ferroelectric NbLiO₃ in R3c, point defect Wᵢ, optimal growth conditions for doping, W at 0 eV on a chemical-potential scale where the pure element is 0; r²SCAN with HSE06 band edges (remark: a lower state may be missing; not checked against measurements); defect formation energy of the +1 charge state for EF at the valence band edge -1.00 eV
wurtzite ZnO in P6₃mc, (Sn_Zn–Va_Zn) defect complex, lowest-energy configuration for each charge state; HSE06 (remark: not checked against measurements); P_min (q = +2, EF at VBM), lowest principal value of the elastic dipole tensor Pij (P > 0 for expansion) 7.0 eV; intermediate principal double-force moment of the defect (elastic dipole, positive = expansive), charge +2, Fermi level at the top of the valence band 14.2 eV; highest principal component of the elastic dipole tensor, P_max (charge state +2, Fermi level at the valence band maximum, positive for expansion of the host) 14.4 eV
bare (101̄0) surface of GaN, ordered monolayer of the carboxylic acid C3H6O2 (R-COOH → RCOO* + H*, R = ethyl, H* on a surface anion); optB88-vdW on rev-vdW-DF2 geometries (remark: this kind of calculation missed its lab check); surface density that minimises the energy per adsorbed molecule (2.43, 3.04 and 4.06 compared) 3.04 molecules/nm²
pristine (100) facet of Cu, ordered monolayer of the alcohol C4H10O (R-OH → RO* + ½ H2, R = butyl), molecules packed at 4.51 per nm², 2 to a cell; BEEF-vdW on rev-vdW-DF2 geometries (remark: this kind of calculation missed its lab check; such changes were mostly too negative); change in work function after coating (Δφ) -1.00 eV
metathesis reaction MoCl₄ + Al(C₂H₅)₃ → Mo(C₂H₅)Cl₃ + Al(C₂H₅)₂Cl in the gas phase; PW6B95-D3(BJ)//ωB97X-D3(BJ) (remark: not checked against measurements); H(products) − H(reactants) at 298 K -77.6 kJ/mol
bare zinc-blende ZnS(110), C atom (bonded to H and 2 C; one of 3 alike) of intact adsorbed pyridine, adsorbed at an areal density of 0.82/nm²; r²SCAN ΔSCF on r²SCAN+rVV10 geometries (remark: not checked against measurements; less sure, as electrons probably drifted into a level that the hole pulls down); ΔEB(C 1s) vs. C bonded to H and 2 C in pyridine gas, averaged over 3 such atoms 0.00 eV; final-state (screening) part of the C 1s shift (relative to C bonded to H and 2 C in gaseous pyridine, a mean over 3 such atoms) -1.32 eV
free monolayer of h-BN, one impact of a neutral 25 eV Ar atom, incident along the normal, on a line that passes 0.08 Å from N at the top and 1.38 Å from B at the top, slab at 0 K; r²SCAN molecular dynamics (remark: one trajectory, not a mean); Ar projectile depth at deepest penetration (from the topmost host atom, positive downward) -0.71 Å; distance of closest approach between the projectile and any B atom 1.93 Å; distance of closest approach between the projectile and any N atom 1.73 Å; maximum B recoil energy in the slab 1.58 eV; maximum N recoil energy in the slab 10.92 eV
product-complex minimum on the gas-phase potential energy surface for the protolysis Si(OCH₃)₄ + N₂H₄ → Si(NHNH₂)(OCH₃)₃ + CH₃OH, S = 0; ωB97X-D3(BJ); r_Si–O (bond cleaved in the reaction) 3.77 Å; Si–O Mayer BO (bond cleaved in the reaction) 0.00; r_H–N (bond cleaved in the reaction) 2.99 Å; H–N Mayer BO (bond cleaved in the reaction) 0.00; Si-N bond distance (bond that forms during the reaction) 1.70 Å; Mayer bond order (MBO) of the Si–N bond created during the reaction 1.31